Calculated properties

At the transition-state theory on HSE06-D3(BJ)//r2SCAN+rVV10 level, the reaction O-H* + RuCp2 → O-Ru(C5H5)* + CpH (RuCp2 = bis(cyclopentadienyl)ruthenium) at a full inhibitor layer of butylphosphonic acid (bound by BuPO3H2 + OH* → PC4H10O3* + H2O; 3.4 per nm²) on a-SiO2 slab with 4.1 surface OH per nm² (at a gas pressure of 10 Pa, in a 1.45 nm² simulation cell) (remark: not checked against measurements; a structure isn't fully relaxed; from a constrained structure, not a true saddle; one patch of a glass that a learned potential made; the final products' energy is unknown; the slab has a lower form; with estimated vibrations) shows a base-10 logarithm of the per-site net rate in s⁻¹ at 150 °C, assuming no competing reactions of -77.1, a base-10 logarithm of the per-site net rate in s⁻¹ at 250 °C, assuming no competing reactions of -62.5 and a base-10 logarithm of the per-site net rate in s⁻¹ at 350 °C, assuming no competing reactions of -52.6.